Simulation summary

Crystal & Space group & System & Theory & Result \\
\hline
tetragonal Sn2ZnCdAs4 & I-4 & - & rev-vdW-DF2 & density 5.45 g/cm³; energy above competing phases 5 meV/atom \\
monoclinic SnK5P3 & P21/c & temperature: 300 & r2SCAN+rVV10 & lattice thermal conductivity along c at 300 K by the Boltzmann equation in r2SCAN 0.73 W/(m K) \\